Computed values

ordered Hf0.5Zr0.5O2 (Pc), yttrium–tungsten complex (Y_Zr–W_Hf), polar orthorhombic phase, Hf and Zr in alternate (001) planes, charge -1, spin 1, about C1 symmetry, nucleus: W with 7 O at 1.96 to 2.28 Å, part of the defect and with the most spin; HSE06 (remark: transition-metal guests' couplings missed their lab check; much of the isotropic part may be the PAW potential's error; the PAW potential made test molecules' isotropic parts too large; the orbital term is left out, and may be large; the isotropic part lacks core polarization; in a test radical the isotropic part was over 25% off the all-electron value); principal ¹⁸³W hyperfine coupling constant (smallest in magnitude): -159 MHz; ¹⁸³W hyperfine tensor principal value of intermediate magnitude: -186 MHz; ¹⁸³W hyperfine coupling Azz (principal component with the largest absolute value): -190 MHz
InGaZnO4 (P2/m), tungsten atom occupying a gallium lattice site (W_Ga), Ga and Zn ordered in rows, charge +1, spin 1, about Cs symmetry, nucleus: W with 5 O at 1.88 to 2.14 Å, part of the defect and with the most spin; HSE06 (remark: transition-metal guests' couplings missed their lab check; much of the isotropic part may be the PAW potential's error; the PAW potential made test molecules' isotropic parts too large; the orbital term is left out, and may be large; the isotropic part lacks core polarization; in a test radical the isotropic part was over 25% off the all-electron value); principal ¹⁸³W hyperfine coupling constant (smallest in magnitude): -126 MHz; ¹⁸³W hyperfine tensor principal value of intermediate magnitude: -171 MHz; ¹⁸³W hyperfine coupling Azz (principal component with the largest absolute value): -177 MHz